DFT results

Ta4NbHfSi12 (I222)
functional: WC
remark: doubtful: it includes the strain energy of another functional's geometry
mixing energy relative to HfTa2Si6 and NbTa2Si6 in the C222 structure: 0.705 meV per atom